intermediate in the aqueous cleavage of the Si-Sb bond of SiH2(OH)-SbH2 (a cluster model of antimony-doped silicon) by HF with H3O⁺, 3 further explicit waters, etchant at 1 mol/L, its parts already together, associative path; at this point: adduct | ωB97M-V/SMD//B3LYP-D4 | Si-Sb Wiberg bond order (bond to the leaving group): 0.94 | intrinsic atomic orbital charge on the central Si: 0.94 e | intrinsic atomic orbital charge on the leaving Sb: 0.12 e | Si-F Wiberg bond order (new bond): 0.33